full-Heusler Ni2HfSn (Fm-3m), (111) surface, ending in half a plane of Sn over Ni; r2SCAN; surface energy γ: 1.8 J m-2
ordered CdSn0.5Ge0.5P2 (I-4), antisite Ge on the Sn sublattice, in the growth that favours it most; r2SCAN with HSE06 band edges; charge-state +2 formation energy (E_F at the VB maximum): 0.86 eV; charge-state 0 formation energy (E_F at the VB maximum): 0.06 eV; charge-state -1 formation energy (E_F at the VB maximum): 2.25 eV
DyZnPO (R-3m), (10-11) surface, ending in Zn over P and O; r2SCAN; surface energy γ: 1.1 J m-2
monoclinic HfO2, pair made of F at the O position and an interstitial H atom; PBE0; complex binding energy (F_O (q = +1) + H_i (q = +1) -> (F_O–H_i) (q = +2), positive if bound): -0.14 eV; complex binding energy (F_O (q = +1) + H_i (q = -1) -> (F_O–H_i) (q = 0), positive if bound): 0.44 eV; complex binding energy (F_O (q = -1) + H_i (q = -1) -> (F_O–H_i) (q = -2), positive if bound): 0.58 eV